- hexagonal SrHOBr (P6₃mc): HSE06 hybrid DFT computed energy gap 5.71 eV
- tetragonal AuAg (P4/nmm), with the lattice vectors of AgIn: HSE06 hybrid DFT computed energy gap 0.00 eV
- tetragonal TaLiN₂ (I4̄2d): PBE0-1/3 computed energy gap 4.28 eV
- orthorhombic Co₂W (Cmcm): r2SCAN meta-GGA computed energy gap 0.00 eV